Computed values

| compound | space group | case | method | computed bandgap energy [eV] | experimental value |
|---|---|---|---|---|---|
| ordered NiSe1.5S0.5 | C2/m | - | HSE06+D3(BJ) | 0.00 | - |
| (100)-oriented Hf2Ni2Au surface | P4/mbm | 6.9 Å thick layer | PBEsol | 0.00 | - |
| Pd7SnP2 | Fmmm | - | HSE06 | 0.00 | - |
| BaAl2Te4 | P4/nbm | - | HISS | 2.59 | - |
| Ta3Ir | Pm-3n | - | PBEsol | 0.00 | band gap 0 eV (A15, a metal, no gap) |
| RbKMoCl4Br2 | C2 | - | HSE06 | 1.37 | - |
| SrSiO3 | Pna21 | (010) surface, 11.3 Å film | HSE12s | 5.55 | - |
| Y3PtZn2 | P-3m1 | - | PBEsol | 0.00 | - |
| (100)-oriented MgAg2GeS4 surface | I-4 | 5.6 Å thick layer | HISS | 3.33 | - |
| Sr2Zn3O5 | Immm | - | vdW-DF3-opt1 | 0.54 | - |
| (100)-oriented HfNi2Cu surface | I4/mmm | 3.8 Å thick layer | HISS+SOC | 0.00 | - |
| Hf3RuZn2 | P4/mmm | (110) surface, 9.1 Å film | HSE06 | 0.00 | - |
| Y3Co2 | - | (0001) film, about 12 Å thick | PBEsol | 0.00 | - |
| ordered Ir2Si0.5Ge0.5 | Pmn2_1 | - | PBEsol | 0.00 | - |
| (10-10)-oriented MoCo5 surface | P-62m | 3.8 Å thick layer | HSE06 | 0.00 | - |
| (001)-oriented Nb4CrN5 surface | I4/m | 8.6 Å thick layer | HSE12s | 0.00 | - |